A surface Mo atom (bonded to 10 Mo; level with the surface's top heavy atom; one of 16 alike) of bare (110)-oriented molybdenum surface was studied in r2SCAN+rVV10, where its shortest bond length Mo-Mo equals 2.65 Å and its longest bond length Mo-Mo equals 3.14 Å.